Calculated properties

According to LAK, NbCo4Al in F-43m (-1.5% uniaxial strain along [001]) has an average DOS within approximately ±0.2 eV of the Fermi level of 1.133 states/eV per atom.

At the AM05 level, tetragonal Al$_{2}$LaPtGa intermetallic in I4mm shows a calculated band gap E$_{g}$ of 0.00 eV.

At the r2SCAN level, tetragonal Na$_{3}$LiCl$_{3}$Br in P4/mmm shows a mass density of 2.475 g/cm^3, a ⟨d$_{NN}$⟩ of 2.773 angstrom, a cell parameter a of 5.632 angstrom, a c lattice constant of 5.545 angstrom, an average distance d$_{avg}$ from Li to the 6 nearest atoms of 2.802 angstrom and an average distance d$_{avg}$ from Na to the 6 nearest atoms of 2.802 angstrom.

At the r2SCAN level, tetragonal indium aluminum antimonide In$_{2}$Al$_{5}$Sb$_{7}$ in I-4m2 shows a V/N of 31.0 Å³/atom.